Formula, Case, Method, Remark, Harmonic wavenumber [cm-1]
α-cristobalite SiO2(101) slab bearing 4.9 single silanols (≡Si-OH) per square nanometer of surface, "loss peak (mostly the bend of OH bonded to Hf and Si) in the infrared difference spectrum (after less before, reacting groups only, field normal to the surface, 20 cm-1 line width) of the step O-HfCl3* + H2S → O-HfCl2(SH)* + HCl (earlier: HfCl4 binds at O-H and loses Cl as HCl), 1.6 nm² cell", r2SCAN+rVV10, such values missed their lab check in r2SCAN+rVV10; the product may have lower forms, 1131